{"formula": "clean Si(100)-p(2×2) (buckled dimers) + 6.8 HF/nm²", "case": "recoil ejection of H from the surface, PKA: H with 1 H–Si bond to the surface, depth from topmost atom: 1.88 Å, direction: outward normal, cell: 1.18 nm², temperature: 0 K", "xc": "r2SCAN", "length of its H-Si bond to the surface (before the kick) [Å]": 1.48, "Bader charge of the kicked H (before the kick) [e]": -0.58}